Computed values

compound  case  theory  remark  increase in infrared intensity per cell (equivalent single line of the same height) [km/mol]
(101) surface of α-cristobalite SiO2 with 4.9 Q³ silanols/nm²  gain peak (mostly the umbrella of CH3 bonded to Ga) in the infrared difference spectrum (after less before, reacting groups only, field normal to the surface, 20 cm-1 line width) of the step O-SiMe3* + GaMe3 → O-GaMe2* + SiMe4 (earlier: SiMe3(NMe2) binds at O-H and loses NMe2 as HNMe2), cell covering 1.6 square nanometres  r²SCAN+rVV10  not checked against measurements; the product may have lower forms  4.8